When Pd diffusion via vacancies in TiTaN2 (I4_1/amd) (atomically ordered alloy, impurity substituting for nitrogen and paired with a vacant nitrogen site) is calculated with r²SCAN (remark: not checked against measurements), the solute-vacancy binding energy (positive if they attract) is 0.17 eV.

We ran PBEsol on r2SCAN geometries on Pd diffusion via vacancies in dititanium nitride (Ti2N) (P4_2/mnm) (on the Ti sublattice, in a pair with one Ti vacancy) (remark: not checked against measurements) and found that its solute-vacancy binding energy (positive if they attract) is 0.56 eV.

When Ge migration by the vacancy mechanism in WC (P-6m2) (on W's site, paired with a vacancy of W) is calculated with RPBE on r2SCAN geometries (remark: not checked against measurements), the solute-vacancy binding energy (positive if they attract) is 0.73 eV.

We ran PBEsol on r2SCAN geometries on Mg migration by the vacancy mechanism in ZrSi2 (Cmcm) (on Si's site, paired with a vacancy of Si, axes c < a < b) (remark: not checked against measurements) and found that its solute-vacancy binding energy (positive if they attract) is -0.14 eV.

We ran r²SCAN on Y migration by the vacancy mechanism in ZrB2 (P6/mmm) (on Zr's site, paired with a vacancy of Zr) (remark: not checked against measurements; may not be converged with the cell's size) and found that its solute-vacancy binding energy (positive if they attract) is -0.17 eV.

We ran PBEsol on r2SCAN geometries on Cu diffusion via vacancies in ScAl (Pm-3m) (on the Sc sublattice, in a pair with one Sc vacancy) (remark: not checked against measurements; may not be converged with the cell's size) and found that its solute-vacancy binding energy (positive if they attract) is 0.13 eV.

We ran r²SCAN on Bi diffusion via vacancies in titanium diboride (TiB2) (P6/mmm) (on the Ti sublattice, in a pair with one Ti vacancy) (remark: not checked against measurements; may not be converged with the cell's size) and found that its solute-vacancy binding energy (positive if they attract) is 0.84 eV.

When Bi diffusion via vacancies in hafnium(III) nitride (HfN) (Fm-3m) (on the N sublattice, in a pair with one N vacancy) is calculated with r²SCAN (remark: not checked against measurements), the solute-vacancy binding energy (positive if they attract) is 0.48 eV.

We ran PBEsol on r2SCAN geometries on Rh migration by the vacancy mechanism in MoP (P-6m2) (on P's site, paired with a vacancy of P) (remark: not checked against measurements; the host rearranges differently round the pair and the lone vacancy) and found that its solute-vacancy binding energy (positive if they attract) is 0.38 eV.

We ran PBEsol on r2SCAN geometries on Si migration by the vacancy mechanism in HfC (Fm-3m) (on Hf's site, paired with a vacancy of Hf) (remark: not checked against measurements) and found that its solute-vacancy binding energy (positive if they attract) is 1.89 eV.

When Cr diffusion via vacancies in titanium trialuminide (TiAl3) (I4/mmm) (Cr substituting for Al together with an Al vacancy as the initial state, whose lowest-energy solute-vacancy complex places Cr on an Ti site) is calculated with PBEsol on r2SCAN geometries (remark: not checked against measurements; the host rearranges differently round the pair and the lone vacancy), the solute-vacancy binding energy (positive if they attract) is 0.46 eV.

We ran PBEsol on r2SCAN geometries on Mn migration by the vacancy mechanism in Ni2Al3 (P-3m1) (on Ni's site, paired with a vacancy of Ni) (remark: not checked against measurements) and found that its solute-vacancy binding energy (positive if they attract) is 0.13 eV.